Computed values

| Formula | System | Method | Remark | Impurity segregation energy at the preferred site with respect to an interstitial position in bulk Cu (negative = exothermic) [eV] |
|---|---|---|---|---|
| B at the Σ5 (210)[001] symmetric tilt grain boundary in fcc Cu | one solute atom per 0.86 nm² | DFT (PBEsol) | the same calculation in r2SCAN missed its lab check | -1.69 |
| N at the Cu(111)/TiN(111) coincidence interface with Ti-terminated TiN | areal solute density 1/0.66 nm⁻², commensurate 4:3 surface cells, θ = 30°, ε(TiN) = -2.4%, -2.4% | DFT (PBEsol) | not checked against measurements; an idealized interface, with no sites tried inside the TiN | -3.01 |